At the PBEsol + harmonic transition-state theory on rescaled r2SCAN geometries and vibrations level, He_i diffusion in tungsten disilicide in I4/mmm (along [001], the slowest diffusion direction) (remark: not checked against measurements; most of the impurity would be trapped at vacancies, so a measured diffusivity would be lower) shows a log10 of the diffusivity in m²/s (100 °C) of -24.6, a log10 of the diffusivity in m²/s (400 °C) of -16.0, a log10 of the diffusivity in m²/s (800 °C) of -12.0, an activation energy of diffusion (Arrhenius slope at 400 °C) of 1.43 eV and a log10 of the diffusion prefactor D0 in m²/s (400 °C) of -5.3. At the r2SCAN+rVV10 + harmonic transition-state theory on rescaled r2SCAN geometries and vibrations level, Cl_i diffusion in tungsten carbide in P-6m2 (resting configuration: Cl substituting for C, displaced C atom pushed off its site, minimum-diffusivity direction, near-isotropic) (remark: not checked against measurements; the small cell strains the interstitial, raising its energy; the small cell strains the saddle, raising its energy; a lower path may have been missed; most of the impurity would be trapped at vacancies, so a measured diffusivity would be lower) shows a log10 of the diffusivity in m²/s (100 °C) of -73.1, a log10 of the diffusivity in m²/s (400 °C) of -43.5, a log10 of the diffusivity in m²/s (800 °C) of -29.9, an activation energy of diffusion (Arrhenius slope at 400 °C) of 4.90 eV and a log10 of the diffusion prefactor D0 in m²/s (400 °C) of -6.8. According to r2SCAN+rVV10 + harmonic transition-state theory on rescaled r2SCAN geometries and vibrations, C_i diffusion in niobium disilicide in P6_222 (along [001], the slowest diffusion direction) (remark: not checked against measurements) has a log10 of the diffusivity in m²/s (100 °C) of -22.7, a log10 of the diffusivity in m²/s (400 °C) of -15.5, a log10 of the diffusivity in m²/s (800 °C) of -12.1, an activation energy of diffusion (Arrhenius slope at 400 °C) of 1.21 eV and a log10 of the diffusion prefactor D0 in m²/s (400 °C) of -6.5. At the r2SCAN+rVV10 + harmonic transition-state theory on rescaled r2SCAN geometries and vibrations level, F_i diffusion in platinum dialuminide in Fm-3m (remark: not checked against measurements; the lowest interstitial has a host atom off its site, which may take a high barrier to reach; in the undisturbed crystal it would dissolve less, bind to vacancies more strongly and perhaps move faster; an unconverged hop may be higher; reaching this path from the most stable site may cost more) shows a log10 of the diffusivity in m²/s (100 °C) of -18.9, a log10 of the diffusivity in m²/s (400 °C) of -13.8, a log10 of the diffusivity in m²/s (800 °C) of -11.4 and an activation energy of diffusion (Arrhenius slope at 400 °C) of 0.85 eV.